When Y2WO6 (Cmce) (constrained to the Bi2WO6 lattice) is calculated with rSCAN (remark: doubtful), the harmonic mean of the directional hole effective masses is 1.786 m_e. When Sc6InN7 (Immm) (-4.5% uniaxial strain along [010], other dimensions held) is calculated with DFT (PBE), the theoretical Eg is 0.16 eV. We ran DFT (r2SCAN) on NaCsGeF6 (F-43m) (constrained to the NaTlGeF6 lattice) and found that its theoretical direct gap Eg,dir is 7.025 eV. We ran PBEsol+SOC on CsMgBi (P4/nmm) and found that its lowest optical-branch frequency at the BZ center (negative for an imaginary mode) is 43.87 1/cm. We ran HSEsol on a sheet of TiTe2 (remark: doubtful: this k-mesh is coarse for a metal) and found that its vacuum work function is 4.90 eV. When TaN (P6_3/mmc) is calculated with PET-OMAD-S (machine-learned potential), the lowest optical-branch frequency at the BZ center (negative for an imaginary mode) is 134.4 1/cm. When MoAg (Cmmm) (+1.6% biaxial strain parallel to (001)) is calculated with DFT (PBEsol), the distance from Mo to its farthest first-shell neighbor is 3.457 Å and the perpendicular strain ε⊥ along the (001) normal is -1.439 %. We ran PBE+U on Ag2InCrF7 (Imma) and found that its volume is 15.7 A^3/atom.